a mean-field microkinetic model on r2SCAN+rVV10//rev-vdW-DF2 (worse than guessing on published processes) predicts that rhodium thermal ALD on the Rh(111) surface by alternating RhF₆ and Zn(C₂H₅)₂ pulses (doses: 10 Pa for 2 s then 100 Pa for 10 s, with 5 s purges) (remark: this model missed its lab check; the slab's lower magnetic state isn't used; no growth of Rh, with solid ZnF2 favoured; that may be false, as this functional puts deposition too far uphill; the co-reactant alone keeps depositing its own metal; the outcome rests on a by-product's vapour pressure, which is very unsure; a gap in growth may be false, as a full layer can jam in the model) has a net Rh gain per ALD cycle at a substrate temperature of 200 °C of 0.00 atoms/nm².